First-principles data

formula; symmetry; case; functional; remark; surface energy γ [J m-2]
Sc4IrCoNi2; R-3m; (11-20) facet, t_film = 8.9 Å; BLYP; doubtful: it includes the strain energy of another functional's geometry; 1.23
HfZrW2C4; C2/m; (0 1 0) facet, t_film = 7.9 Å; r2SCAN+SOC; doubtful: it includes the strain energy of another functional's geometry; 3.03
BaNiGa2; R-3m; (11-20) facet, t_film = 8.3 Å; r2SCAN meta-GGA; -; 0.84
Y2SbTe; P4/mmm; (110) surface, 18.3 Å film; DFT-LDA; doubtful: it includes the strain energy of another functional's geometry; 0.63
In3BAs2Sb2; Cm; (010) surface, 8.4 Å film; MACE-MPA-0+D3(BJ) (machine-learned potential); -; 0.57
U2SbN2; P-3m1; (11-20) facet, t_film = 3.8 Å; r2SCAN meta-GGA; -; 1.10
MgSc5Pt4; P4/mmm; (1 1 0) facet, t_film = 9.4 Å; HSE12s; doubtful: it includes the strain energy of another functional's geometry; 1.23
Pt3NiAl5; P3m1; (11-20) facet, t_film = 8.3 Å; r2SCAN meta-GGA; -; 1.48